First-principles data

DFT (PBEsol) run on In4PN3 (P-43m) (remark: doubtful) finished: HV (empirical estimate) = 6.039 GPa, isotropic aggregate VP = 5.107 km s⁻¹, polycrystalline shear wave velocity = 2.531 km s⁻¹, Debye temperature (elastic) = 324.6 K
PET-OMAD-S (machine-learned potential) run on wurtzite GaAs (P63mc), ε = +3.6% along [11-20], all other strain components zero finished: elastic strain energy = 10.10 meV/atom, uniaxial stress (tension positive) = 3.807 GPa
DFT (LDA) run on Mn6IrNiN2 (P4/mmm) finished: N(E) within ~0.2 eV of EF = 1.152 states/eV per atom, G_Hill = 187.2 GPa, Hill-averaged Young's modulus = 474.1 GPa, elastic tensor component C11 = 688.3 GPa, elastic tensor component C12 = 171.1 GPa, elastic tensor component C13 = 162.4 GPa
DFT (PBE) run on RbAlSiO4 (P63), +3% [11-20] uniaxial strain finished: average electron effective mass = 0.46 mₑ
HSE06@PBE run on Zn2SiGeN4 (Pc), biaxially strained by +2% in the (001) plane, cell otherwise fixed finished: calculated min. direct gap = 3.905 eV
DFT (PBEsol) run on body-centered cubic Nb finished: unit-cell parameter a = 3.271 angstrom, density ρ = 8.820 g/cc, mean NN distance = 2.832 angstrom [measured: a = 3.301 Å (cubic), density = 8.58 g/cm³ (bcc, 293 K, X-ray diffraction)]
DFT (PBEsol) run on Ir2Se3 (Pbcn), +1.5% (001) biaxial strain finished: unit-cell parameter a = 9.016 angstrom, cell length b = 6.414 angstrom, length of lattice vector c = 6.360 angstrom, density ρ = 11.22 g/cc, mean NN distance = 2.458 angstrom, d_min(Ir–first shell) = 2.442 angstrom
EAM (force field) run on CoAu4 (P-1) finished: mean atomic volume = 15.8 Å³ per atom
DFT (PBE) run on Ba2TiSnO6 (Pmm2), +2% (001) biaxial strain (remark: without LO-TO splitting) finished: highest Γ-point phonon frequency = 635 cm^-1
DFT (PBEsol) run on HfMoS4, isolated sheet, biaxial strain ε∥ = +0.75% finished: E_vac − EF = 6.18 eV
DFT (PBEsol) run on RuNiSi2 (P21), +2% (001) biaxial strain finished: mean atomic volume = 12.2 Å³ per atom
DFT (PBE) run on CdPbAs2 (P-4m2), under an applied pressure of 4 GPa (remark: doubtful) finished: N(E) within ~0.2 eV of EF = 0.132 states/eV per atom